Calculated properties

1. monoclinic La5YC3Se3 (Cm): r²SCAN (remark: doubtful) hole conductivity effective mass (directional harmonic mean) 1.482 mₑ
2. triclinic CsPbInBrCl5 (P1): r²SCAN (remark: doubtful) hole conductivity effective mass (directional harmonic mean) 7.499 mₑ
3. alpha-NaN3: r²SCAN+D3(BJ) hole conductivity effective mass (directional harmonic mean) 2.210 mₑ
4. monoclinic CaCdC4N4S4 (C2): GGA-PBEsol (remark: doubtful) hole conductivity effective mass (directional harmonic mean) 4.116 mₑ
5. trigonal Pb5CdS6 (lead cadmium sulfide) (P-3m1): GGA-PBEsol hole conductivity effective mass (directional harmonic mean) 0.191 mₑ, Hill-averaged shear modulus GH 27.66 GPa, E_Hill 72.48 GPa, elastic modulus C11 95.51 GPa, elastic modulus C12 46.05 GPa
6. monoclinic Bi2Sb2S2Te3Se (Cm): LDA hole conductivity effective mass (directional harmonic mean) 0.329 mₑ
7. monoclinic BaSiSe3 (C2/m): r²SCAN+SOC (remark: doubtful) hole conductivity effective mass (directional harmonic mean) 1.332 mₑ
8. orthorhombic CsTl4I5 (cesium thallium iodide) (Immm): GGA-PBEsol (remark: doubtful) hole conductivity effective mass (directional harmonic mean) 0.579 mₑ
9. monoclinic Zn7S3TeSe3 (Cm): r²SCAN hole conductivity effective mass (directional harmonic mean) 0.353 mₑ, energy of mixing ΔE_mix (reference states: Zn7S3Te4 and Zn7S3Se4, both in space group Imm2) 5.894 meV atom⁻¹
10. monoclinic CsLiCdO2 (cesium lithium cadmium oxide) (C2/m): BLYP (remark: doubtful) hole conductivity effective mass (directional harmonic mean) 2.915 mₑ
11. K2PbSn2Se4 (C2/m): r²SCAN (remark: doubtful) hole conductivity effective mass (directional harmonic mean) 0.316 mₑ
12. Sc2O2ClBr (Pmm2): r²SCAN+D3(BJ) (remark: doubtful) hole conductivity effective mass (directional harmonic mean) 1.717 mₑ
13. monoclinic WMoSSe3 (Pm): rev-vdW-DF2 hole conductivity effective mass (directional harmonic mean) 0.928 mₑ
14. monoclinic Sr4SeSI4 (C2/m): rev-vdW-DF2 hole conductivity effective mass (directional harmonic mean) 0.674 mₑ, Hill-averaged shear modulus GH 9.99 GPa, E_Hill 25.41 GPa, Γ-point frequency of the computational cell's topmost phonon branch 197.8 cm-1, energy of mixing ΔE_mix (reference states: Sr2SI2 and Sr2SeI2, both in space group P-3m1) 2.103 meV atom⁻¹, Poisson's ratio from the Hill-averaged bulk and shear moduli 0.272
15. trigonal Cs3RbK2Sb2 (cesium rubidium potassium antimonide) (P3m1): GGA-PBEsol (remark: doubtful: the gap is so narrow that the bands may be inverted) hole conductivity effective mass (directional harmonic mean) 1.185 mₑ
16. tetragonal SrCaPb4Sn2Te8 (I4/mmm): HLE17 hole conductivity effective mass (directional harmonic mean) 0.255 mₑ
17. tetragonal Cs2AgAuBr6 (cesium silver gold bromide) (I4/mmm): r²SCAN hole conductivity effective mass (directional harmonic mean) 0.312 mₑ
18. CaSn2O3 (Pnma): LDA hole conductivity effective mass (directional harmonic mean) 0.915 mₑ
19. rhombohedral Sn5SiN8 (R-3m): GGA-PBEsol hole conductivity effective mass (directional harmonic mean) 0.782 mₑ, Hill-averaged shear modulus GH 107.7 GPa, E_Hill 271.6 GPa, Γ-point frequency of the computational cell's topmost phonon branch 761.7 cm-1, energy of mixing ΔE_mix (reference states: Si3N4 and Sn3N4, both in space group Fd-3m) 81.59 meV atom⁻¹, Poisson's ratio from the Hill-averaged bulk and shear moduli 0.261
20. tetragonal CdHg2ZnS4 (cadmium mercury zinc sulfide) (I-42m): r²SCAN hole conductivity effective mass (directional harmonic mean) 0.222 mₑ
21. monoclinic Cd8Zn2S2Te5Se3 (C2): r²SCAN hole conductivity effective mass (directional harmonic mean) 0.257 mₑ, energy of mixing ΔE_mix (reference states: Cd4ZnSTe4 and Cd4ZnSSe4, both in space group Imm2) 5.307 meV atom⁻¹
22. tetragonal ThNAt (P4/nmm), nanosheet, 2 ML: r²SCAN+D3(BJ) hole conductivity effective mass (directional harmonic mean) 0.385 mₑ
23. Lu2VBiO8 (I-4): r²SCAN (remark: doubtful) hole conductivity effective mass (directional harmonic mean) 2.682 mₑ
24. tetragonal Li2HgSiSe4 (I-42m): r²SCAN+rVV10 hole conductivity effective mass (directional harmonic mean) 1.267 mₑ
25. orthorhombic K3F2Br (Immm): HSE12 (remark: doubtful) hole conductivity effective mass (directional harmonic mean) 1.575 mₑ
26. BaPb3Ca4Te8 (I4/mmm): GGA-PBEsol (remark: doubtful) hole conductivity effective mass (directional harmonic mean) 0.152 mₑ
27. tetragonal Mg5SSe4 (I-4): PBEsol+D3(BJ) hole conductivity effective mass (directional harmonic mean) 0.542 mₑ
28. GaAlNP (Pmc21): OFR2 (remark: doubtful: the gap is so narrow that the bands may be inverted) hole conductivity effective mass (directional harmonic mean) 0.492 mₑ
29. orthorhombic Rb2PdBr2ClI (Amm2): GGA-PBEsol (remark: doubtful) hole conductivity effective mass (directional harmonic mean) 2.326 mₑ
30. rhombohedral TiSnPtS6 (titanium tin platinum sulfide) (R3), nanosheet, 4 ML: rVV10 hole conductivity effective mass (directional harmonic mean) 2.673 mₑ
31. rhombohedral Lu4Zr3TiO14 (lutetium zirconium titanium oxide) (R-3m): OFR2 (remark: doubtful) hole conductivity effective mass (directional harmonic mean) 1.288 mₑ
32. orthorhombic HgNO3I (Pnma), nanosheet, 1L: rVV10 (remark: doubtful) hole conductivity effective mass (directional harmonic mean) 2.290 mₑ